r²SCAN+rVV10 with HSE06 band edges gives the Fe(Mo) defect in 2H-molybdenum(IV) telluride [P6₃/mmc] (chemical potentials referenced to the elemental phases) (remark: not checked against measurements) an E_form (E_F at midgap) of 1.93 eV and a favoured charge state with the Fermi energy at the middle of the band gap of 0.00 e. rev-vdW-DF2 gives the band of the antisymmetric deformation of CH3 bonded to three Ru (6 modes per cell) at the reacting site after the step AlMe2* → AlMe* + Me* (earlier: AlMe3 monomer dissociates at its bond to Me) on Ru(0001) with no preadsorbed species (cell area 1.0 nm²) (remark: such values missed their lab check in r2SCAN+rVV10; one Me had left the Al atom beforehand, which the equation doesn't show; the product may have lower forms) an intensity-weighted mean harmonic frequency of 1277 1/cm. r²SCAN with semicore states predicts that an O atom (bonded to 2 Ga and 1 Zn at 1.82 to 1.95 Å) in a-Ga-Zn-O (cation ratio Ga:Zn = 1:2) (defect-free quenched configuration #6) (remark: such values missed their lab check; a learned potential made the glass) has a ¹⁷O quadrupole coupling constant (C_Q) of 4.89 MHz. DD-r²SCAN gives the Ru(Ga) defect in cubic gallium(III) phosphide (ground-state configuration in each charge state) (remark: the spin is unsure; not checked against measurements) a trap level E_t − E_v (0/−) of 1.41 eV, a d(E_T − E_V)/dp, 0/-1 level of 5 meV/GPa and a d(E_C − E_T)/dp, 0/-1 level of -23 meV/GPa. HSE06 on r²SCAN+rVV10 geometries gives a bilayer of PtSSe (S-Pt-Se from the bottom) on HfS₂ in AbC AcB stacking (site order bottom to top, uppercase = anion, coherently strained layers) (remark: not checked against measurements) a VBM relative to the vacuum level above (at 0.24 of the way from Γ to K) of -5.972 eV, a proportion of the valence-band-edge state localised in layer 1 from the bottom of 20 %, a proportion of the valence-band-edge state localised in layer 2 from the bottom of 80 %, a conduction band edge at M with respect to the vacuum level above the slab of -4.246 eV, a layer 1 contribution to the CBM (layers counted from the bottom) of 99 % and a layer 2 contribution to the CBM (layers counted from the bottom) of 1 %. harmonic transition-state theory on optB88-vdW//rev-vdW-DF2 gives the reaction SiH₃N(CH₃)₂* → N(CH₃)₂* + SiH₃* on Si-terminated Mo₃Si(110) precovered with 3.0 CO per nm² (surface cell area 1.35 nm²) (remark: the same calculation in rev-vdW-DF2 missed its lab check on clean surfaces' barriers; may be too fast, as any rise to the separated fragments isn't counted) a log10(k_f/s⁻¹) at 200 °C of -2.3, a log10(k_f/s⁻¹) at 300 °C of 0.4, a log10(k_f/s⁻¹) at 400 °C of 2.4 and a decadic logarithm of the reactive sticking coefficient at 300 °C in the absence of blocking by the layer of -0.5. r2SCAN predicts that Sn in solid solution in platinum dialuminide [Fm3̄m] (rich limits from the elemental reference phases or the onset of spontaneous vacancy formation, neglecting secondary compound phases) (remark: this method missed its lab check) has a Q (V_Al mechanism, equilibrium, Pt-rich, from the most stable site) of 1.90 eV and an equilibrium E_a for Al-vacancy-assisted diffusion from the ground-state site, Al-rich of 4.18 eV. harmonic transition-state theory on RPBE//rev-vdW-DF2 gives the reaction IrCp(CO)2* + O* → IrCp(CO)* + CO2* on Ir(211) precovered with 7.7 O per nm² (surface cell area 1.82 nm²) (remark: an adsorbed state may be short-lived; the barrier may be too low, as DFT didn't follow the whole path; DFT didn't follow the whole path; may be too fast, as any rise to the separated fragments isn't counted) a log10 of the forward rate coefficient in s⁻¹ per surface site at 200 °C, for unit coverages of the reactants of -9.1, a log10 of the forward rate coefficient in s⁻¹ per surface site at 300 °C, for unit coverages of the reactants of -5.3 and a log10 of the forward rate coefficient in s⁻¹ per surface site at 400 °C, for unit coverages of the reactants of -2.6. ωB97M-V//ωB97X-D3(BJ) gives gaseous Ir(CH3)4F2 a 2S + 1 of the lowest-energy spin state of 2. rev-vdW-DF2 on r²SCAN+rVV10 geometries predicts that the reaction Ge-Ge + NH3 → Ge-NH2 + H-Ge of one molecule with one Ge-Ge bond in GeSe in non-crystalline form (minimum from a search over such bonds) (remark: barely checked against measurements; a learned potential made the glass; probably about 0.2 eV too low, to judge by coupled cluster on molecules) has a saddle-point energy (isolated molecule + pristine glass taken as zero) of 1.17 eV. HISS + transition-state theory with r²SCAN prefactors predicts that low-density amorphous InGaZnO₄ (mass density 5.53 g/cm³) containing an H_i defect (averaged across sites) (remark: a learned potential made the glass; not checked against measurements) has a log10(k/s⁻¹) for the lowest-barrier proton transfer between O atoms at 100 °C, q = +1 of 3.7. HISS gives W on Al's site in alpha-Al2O3 [R-3c] (net spin 1 μB at charge +2 and 2 μB at charge +1) (remark: a lower state was found; such values missed their lab check) a spectral width of the emission at T = 0 K (e⁻ capture, initial q = +2) of 0.78 eV. LAK on r²SCAN geometries predicts that a Zn atom (bonded to 4 O; 3.86 Å from the defect) at an O vacancy (charge 0; the missing O was bonded to 1 In and 3 Zn; nearest metals Zn at 1.7 Å, Zn at 1.9 Å, Zn at 2.0 Å, In at 2.6 Å and Zn at 3.1 Å) in a-In-Zn-O (cation ratio In:Zn = 1:5) (remark: such values missed their lab check; a learned potential made the glass; it may ionize in a larger cell) has a C_Q (e²qQ/h) of ⁶⁷Zn of -36.6 MHz. LAK with a full core hole on r²SCAN geometries predicts that an O atom (neighbours Ga at 1.95 Å (which has 4 O), Ga at 1.99 Å (4 O), Zn at 2.11 Å (5 O), In at 2.33 Å (5 O); 1.64 Å from the defect) at an O vacancy (charge +2; the missing O was bonded to 2 In, 1 Ga and 1 Zn; nearest metals Ga at 1.6 Å, Zn at 1.9 Å, In at 2.5 Å, In at 2.7 Å and In at 3.3 Å) in amorphous In-Ga-Zn-O (In:Ga:Zn = 2:1:2) (remark: such values missed their lab check; a learned potential made the glass; includes a lasting rearrangement of the glass) has a ΔE_onset (O K-edge XAS, relative to the same atom without the defect) of -1.08 eV and an O K-edge absorption centroid shift relative to the same atom without the defect of 0.00 eV. PBEsol ΔSCF on r²SCAN+rVV10 geometries predicts that a C atom (in C2H5S; bonded to 3 H and C) of reacted EtSH (split into C2H5S (on Hf) and H (on O)) on pristine am-HfO₂ surface (adsorbate coverage of 0.84 per nm²) (remark: not checked against measurements; one small patch, and a learned potential made the glass; other products may be lower) has a shift in carbon 1s binding energy from that of C bonded to 3 H and C in ethyl mercaptan vapor of -1.17 eV. HSE06 predicts that the Hf(La)–Hf(La) pair in A-type lanthanum(III) oxide (charge -1, spin 1/2, about C1 symmetry, nucleus: La with 7 O at 2.31 to 2.79 Å, 3.84 Å from the atom with the most spin) (remark: this charge is never the stable one; the cell is far too small for this state; the isotropic part lacks core polarization) has an isotropic HFCC for lanthanum-139 of 20.6 MHz and an anisotropic ¹³⁹La hyperfine coupling constant b (A∥ = a + 2b) of -0.41 MHz.